Simulation summary

r²SCAN gives P substituting for O (next to 1 W) in wolframite-type MgWO4 (P2/c) (1 in 16) a ΔE_sub of 7.22 eV.

r²SCAN gives a Lu_{Ba} center (8-fold site) in Ba₃SiO₅ (I4/mcm, #140) (1 out of 12) (remark: doubtful: the result may have an error that comes from the set-up or the analysis) an avg. dopant–NN distance (8 neighbors) of 2.894 Å.

LDA predicts that Ca₂NF (Fd-3m, #227) (remark: doubtful) has a directional harmonic mean hole mass ⟨1/m_h*⟩⁻¹ of 2.941 m0.

r²SCAN+SOC gives the (010) surface plane of AlAuCaSr (Amm2, #38) (t_film = 8.7 Å) a density of states within about 0.2 eV of the Fermi energy of 0.748 states/eV per atom.

GGA-PBEsol predicts that Al₁₆WPd₇ (Fmmm, #69) (dopants on nearby sites) (remark: doubtful) has a defect pairing energy (negative when pairing is favourable) of -0.520 eV.

MVS gives the (10-11) surface plane of Sn₇In₂ (P-31m, #162) (t_film = 8.5 Å) a density of states within about 0.2 eV of the Fermi energy of 0.506 states/eV per atom.

LDA predicts that a Sr_{Ca} center in ZnPd₃Ca₂ (R-3m, #166) (1 out of 8) has a density of states within about 0.4 eV of the Fermi energy of 0.334 states/eV per atom.

MACE-MPA-0 (machine-learned potential) gives ZnZr₄Hf (P4/mmm, #123) a lowest ω_opt(Γ) (< 0 if imaginary) of 59.88 cm⁻¹.

GGA-PBEsol gives the (10-10) surface plane of CoTlCl₃ (P6₃/mmc, #194) (t_film = 17.6 Å) a theoretical VBM–CBM gap of 0.00 eV.

vdW-DF3-opt2 gives Ru₅CrV₆ (Immm, #71) a density of states within about 0.4 eV of the Fermi energy of 1.162 states/eV per atom.

r²SCAN gives Mg3Zn3Se5O (R32) a mass per unit volume of 4.363 g/cm^3, a mean nearest-neighbor separation of 2.344 Å, a lattice constant a of 7.296 Å, a c-axis length of 16.84 Å, a mean separation ⟨d⟩ between oxygen and its 5 closest neighbors of 2.226 Å and a mean separation ⟨d⟩ between selenium and its 5 closest neighbors of 2.678 Å.

r²SCAN predicts that a Cl_{S} center in a sheet of MoSSe (1 out of 12) (remark: doubtful) has a work function Φ of 4.47 eV.

MACE-MPA-0 (machine-learned potential) gives a Ti_{Zn} center in cubic ZnS (1 out of 16) a ΔE_sub of 0.07 eV.

r²SCAN predicts that the (100) surface plane of Pd₄Sr₂P₃ (I-4m2, #119) (t_film = 6.3 Å) has a density of states within about 0.2 eV of the Fermi energy of 0.441 states/eV per atom.

GGA-PBEsol predicts that the (001) surface plane of Pd₄Pt₅ (Immm, #71) (t_film = 5.8 Å) has a γ_surf of 2.17 J m-2.

MACE-MPA-0 (machine-learned potential) gives Mo substituting for Fe in FeCo2AlC (P2/m) (1 in 6) a ΔE_sub of 0.92 eV.

PET-MAD-S 1.6 (machine-learned potential) predicts that the (110) surface plane of ZnLa₂Mg (Fm-3m, #225) (t_film = 5.4 Å) has a γ_surf of 0.78 J m-2.

r²SCAN predicts that Cs substituting for Ba in BaPtBi3 (P1) (1 in 6) has a density of states within about 0.4 eV of the Fermi energy of 0.479 states/eV per atom.

r²SCAN gives a Bi_{Ti} center in Ti₆N₂O (P-31m, #162) (Bi doping level: 5.56%) a density of states within about 0.4 eV of the Fermi energy of 0.550 states/eV per atom.

HSE gives the (110) surface plane of B2 KF (t_film = 9.0 Å) a γ_surf of 0.31 J m-2.

HSE gives NiPd₃Mn₄ (Fmmm, #69) a density of states within about 0.4 eV of the Fermi energy of 0.235 states/eV per atom, a spin polarisation of the electronic states near the Fermi level of -7.90 % and a largest local spin magnetic moment μ_spin of 4.252 μ_B.

HISS+SOC predicts that the (100) surface of Nb2Au (P4/nmm) (5.0 Å film) has a density of states within about 0.2 eV of the Fermi energy of 0.492 states/eV per atom.

optB86b-vdW predicts that an As_{Sn} center (next to 4 Ag, 2 Cu and 8 Ni) in Sn₄Cu₃AgNi₈ (P4/mmm, #123) (1 out of 8) (remark: doubtful: it includes the strain energy of another functional's geometry) has a ΔE_sub of 0.41 eV.

GGA-PBEsol predicts that a neutral V_{K} center in Li₂KRbSe₂ (P4mm, #99) (48 atoms per supercell, pure elements as reference) has a ΔE_f of 2.57 eV.

LDA predicts that a Bi_{Te} center (site 5 of 7) in Zn₂Cd₅Te₇ (R3m, #160) (1 out of 21) (remark: doubtful) has a net spin magnetic moment per cell of 0.448 μ_B and a largest local spin magnetic moment μ_spin of 0.116 μ_B.

HSEsol gives V₂TiN (P4/nmm, #129) a density of states within about 0.4 eV of the Fermi energy of 0.559 states/eV per atom.

GGA-PBEsol predicts that PtCo₂Fe (P4/mmm, #123) has a density of states within about 0.4 eV of the Fermi energy of 1.071 states/eV per atom, a spin polarisation of the electronic states near the Fermi level of -37.08 % and a largest local spin magnetic moment μ_spin of 2.762 μ_B.

SCAN+rVV10 gives an O_{N} center (site 4 of 7) in Al₃Sc₄N₇ (Cm, #8) (1 out of 21) (remark: doubtful: it includes the strain energy of another functional's geometry) a ΔE_sub of -2.72 eV.

HSE predicts that Ca3MgF8 (Immm) has a volume of 14.7 Å³ per atom.

PBEsol+U predicts that the (010) surface plane of V₂NiO₆ (Amm2, #38) (t_film = 10.7 Å) (remark: doubtful: it includes the strain energy of another functional's geometry) has a γ_surf of 0.57 J m-2.

GGA-PBEsol predicts that InAuPt₆ (P4/mmm, #123) has a density of states within about 0.4 eV of the Fermi energy of 0.854 states/eV per atom.

MS1 gives a neutral V_{Al} center (next to 8 Al and 2 Rh) in Al₁₁RhLa (P-1, #2) (supercell size: 26 atoms) a density of states within about 0.4 eV of the Fermi energy of 0.383 states/eV per atom.